{"compound": "cubic HfZrMo₄", "space_group": "#216", "method": "Ziman's formula (on r²SCAN's electron-phonon coupling, with PBEsol's spin-orbit correction)", "temperature coefficient of resistivity (TCR) due to electron-phonon scattering at room temperature [% per K]": 0.371}
{"compound": "cubic HfTiW₄", "space_group": "#216", "method": "Ziman's formula (on r²SCAN's electron-phonon coupling, with PBEsol's spin-orbit correction)", "temperature coefficient of resistivity (TCR) due to electron-phonon scattering at room temperature [% per K]": 0.366}
{"compound": "Ca2YAu3", "space_group": "Cmcm", "system": "spin-orbit: if heavy", "method": "Ziman's formula (on r²SCAN's electron-phonon coupling, with PBEsol's spin-orbit correction)", "temperature coefficient of resistivity (TCR) due to electron-phonon scattering at room temperature [% per K]": 0.346}
{"compound": "Sc4SbS2", "space_group": "C2/m", "system": "spin-orbit: if heavy", "method": "Ziman's formula (on r²SCAN's electron-phonon coupling, with PBEsol's spin-orbit correction)", "temperature coefficient of resistivity (TCR) due to electron-phonon scattering at room temperature [% per K]": 0.375}
{"compound": "trigonal Ta₃W₂Mo₄", "space_group": "#164", "method": "Ziman's formula (on r²SCAN's electron-phonon coupling, with PBEsol's spin-orbit correction)", "temperature coefficient of resistivity (TCR) due to electron-phonon scattering at room temperature [% per K]": 0.374}
{"compound": "rhombohedral ScZrNi₂Sn₂", "space_group": "#160", "method": "Ziman's formula (on r²SCAN's electron-phonon coupling, with PBEsol's spin-orbit correction)", "temperature coefficient of resistivity (TCR) due to electron-phonon scattering at room temperature [% per K]": 0.367}
{"compound": "Hf4AlP", "space_group": "P4/mcc", "system": "spin-orbit: if heavy", "method": "Ziman's formula (on r²SCAN's electron-phonon coupling, with PBEsol's spin-orbit correction)", "temperature coefficient of resistivity (TCR) due to electron-phonon scattering at room temperature [% per K]": 0.366}
{"compound": "Hf₂AlC MAX phase", "space_group": "#194", "method": "Ziman's formula (on r²SCAN's electron-phonon coupling, with PBEsol's spin-orbit correction)", "temperature coefficient of resistivity (TCR) due to electron-phonon scattering at room temperature [% per K]": 0.388}
{"compound": "hexagonal PbSc₃N₂", "space_group": "#194", "method": "Ziman's formula (on r²SCAN's electron-phonon coupling, with PBEsol's spin-orbit correction)", "temperature coefficient of resistivity (TCR) due to electron-phonon scattering at room temperature [% per K]": 0.425}
{"compound": "hexagonal Sc₄SnN₃", "space_group": "#194", "method": "Ziman's formula (on r²SCAN's electron-phonon coupling, with PBEsol's spin-orbit correction)", "temperature coefficient of resistivity (TCR) due to electron-phonon scattering at room temperature [% per K]": 0.429}